{"compound": "3C-SiC (100) contacted by HfC", "method": "r2SCAN with HSE06 band edges", "remark": "this method failed its lab check", "Schottky barrier height for electrons [eV]": 0.03, "Schottky barrier height for holes [eV]": 2.19}